{"formula": "LiO", "sg": "#225", "xc": "r2SCAN", "average DOS within approximately ±0.2 eV of the Fermi level [states/eV per atom]": 1.225, "average vF [10⁵ m/s]": 2.543, "total energy with respect to the P63/mmc structure [meV/atom]": 590.6}